Computed values

Within r2SCAN meta-GGA, Mg2Rh3Zn in #65 is found to have a K_0 of 146 GPa.
half-Heusler ScRhTe was studied in r²SCAN+rVV10, where its K_0 equals 125 GPa.
Within r2SCAN meta-GGA, UWO5 in P2221 is found to have a K_0 of 143 GPa.
Within r²SCAN+U, K2V3O8 in P-1 is found to have a K_0 of 37 GPa.
orthorhombic ZnAs was studied in r²SCAN+D4, where its K_0 equals 76 GPa.
Within r²SCAN+rVV10, NaIrSe2 in P-3m1 is found to have a K_0 of 69 GPa.
Within DFT (PBEsol), Li2PdAl in #216 is found to have a K_0 of 75 GPa.
Sc5Ge4 in Cmce was studied in r2SCAN meta-GGA, where its K_0 equals 88 GPa.
Tm4Ni3Ga in Pmm2 was studied in r2SCAN meta-GGA, where its K_0 equals 85 GPa.
Ti4MoIr3 in #139 was studied in r2SCAN meta-GGA, where its K_0 equals 231 GPa.
Within r2SCAN meta-GGA, Ba2NdBiO6 in #12 is found to have a K_0 of 120 GPa.
Within r2SCAN meta-GGA, BaAl4Se7 in #31 is found to have a K_0 of 27 GPa.
Within r2SCAN meta-GGA, Sr4ZrRu3O12 in #12 is found to have a K_0 of 132 GPa.
Within r²SCAN+rVV10, CuPt2Se4 in Fd-3m is found to have a K_0 of 97 GPa.
CdGa4Sb4S in #160 was studied in r²SCAN+rVV10, where its K_0 equals 56 GPa.
Mg3Au2In in #26 was studied in r2SCAN meta-GGA, where its K_0 equals 62 GPa.
Nb4GaB in #124 was studied in DFT (PBEsol), where its K_0 equals 202 GPa.
Within r2SCAN meta-GGA, RuPt2 in Immm is found to have a K_0 of 269 GPa.
Within r2SCAN meta-GGA, Sr2FePdO6 in R-3 is found to have a K_0 of 164 GPa.
Cd4TeS3 in #215 was studied in r²SCAN+rVV10, where its K_0 equals 57 GPa.
Within DFT (PBEsol), Co5Ga6 in #71 is found to have a K_0 of 178 GPa.
Within r2SCAN meta-GGA, LaAuO3 in #12 is found to have a K_0 of 118 GPa.
YCrTeO6 in P-31c was studied in r²SCAN+U, where its K_0 equals 162 GPa.
Li2FeScSi4O12 in #5 was studied in r²SCAN+U, where its K_0 equals 114 GPa.